Calculated properties

Cu (111), bare, reaction C2H2N3* + H2O → triazole + OH* at a full inhibitor layer of 1,2,4-triazole (bound by triazole → C2H2N3* + ½ H2; 5.4 per nm²), 1.48 nm² cell by optB88-vdW//r²SCAN+rVV10 (remark: r2SCAN+rVV10 missed its lab check on layers' densities and losses; from a constrained structure, not a true saddle) => saddle-point energy relative to the isolated reactants 0.03 eV
amorphous HfO2 surface with an OH density of 6.7 nm⁻², reaction O-H* + Y(MeCp)3 → O-Y(MeCp)2* + MeCpH (Y(MeCp)3 = tris(methylcyclopentadienyl)yttrium) at a full inhibitor layer of aniline (bound by aniline + OH* → C6H6N* + H2O; 4.2 per nm²), less one molecule per cell,, 1.19 nm² cell by r²SCAN+rVV10 (remark: not checked against measurements; a surface atom is drawn up, over an unknown barrier; an unconfirmed saddle; one patch of a glass that a learned potential made) => saddle-point energy relative to the isolated reactants 1.53 eV, activation barrier relative to the adsorbed state 2.52 eV, ΔE_TS, inhibited minus uninhibited surface, each at its best site 2.51 eV
bare TiN(100) surface, reaction [C2H5S]* + Ru(EtCp)2 → EtCp* + [C2H5S]Ru(EtCp) (Ru(EtCp)2 = bis(ethylcyclopentadienyl)ruthenium) at a full inhibitor layer of diethyl sulfide (bound by Et2S → C2H5S* + C2H5*; 2.2 per nm²), 1.78 nm² cell by r²SCAN+rVV10 (remark: not checked against measurements; an unconfirmed saddle) => saddle-point energy relative to the isolated reactants 0.78 eV, activation barrier relative to the adsorbed state 1.61 eV
bare Ru(0001), reaction Al(iBu)3 → C12H26Al* + H* (by C-H scission; Al(iBu)3 = triisobutylaluminium) at a full inhibitor layer of butanethiol (bound by BuSH → C4H9S* + ½ H2; 5.7 per nm²), 1.57 nm² cell by optB88-vdW//r²SCAN+rVV10 (remark: not checked against measurements; from a constrained structure, not a true saddle; the inhibitors move aside, over an unknown barrier) => saddle-point energy relative to the isolated reactants 3.03 eV, activation barrier relative to the adsorbed state 4.02 eV, ΔE_TS, inhibited minus uninhibited surface, each at its best site 5.10 eV